When the reaction AsH2C(CH3)3(g) + CH3* → AsHC(CH3)3* + CH4(g) (exchange with a surface group; the molecule's H atom bonds to the surface group's C atom, and the rest of the molecule stays on the surface) at a surface Ga atom on (110) face of GaP, otherwise bare (H on an adjacent P atom, 1.25 nm² surface cell) is calculated with r2SCAN+rVV10 (remark: charges from the smooth valence density), the transition-state Bader charge of the reacting gallium atom is 0.97 e, the transition-state Bader charge of the reacting carbon atom is -0.43 e, the transition-state Bader charge of the reacting arsenic atom is 0.32 e and the transition-state Bader charge of the reacting hydrogen atom is 0.14 e.

We ran r2SCAN+rVV10 on the etch step *AsH2 + *AsH → *As + AsH3(g) (AsH3 forming from AsH2 and a neighbouring AsH; once the site has reacted with 3 HF) on bare (110) surface of GaAs (simulation cell of 1.35 nm²) (remark: the reference surface relaxed to a lower form; the saddle covers only a later part of the step; charges from the smooth valence density) and found that its transition-state Bader charge q of the reacting gallium atom is 0.95 e and its transition-state Bader charge q of the reacting hydrogen atom is 0.02 e.